First-principles data

Q: What does BEEF-vdW give for tetragonal ScPd2Ni (P4/mmm, No. 123) (no spin)?
A: The density of states within about 0.4 eV of the Fermi energy is 0.913 states/eV per atom.

Task: estimate the r²SCAN result for monoclinic In6NSb2PAs2 (Cm, No. 8) (+2.4% biaxial strain in the (001) plane).
Answer: volume 28.0 Å³/atom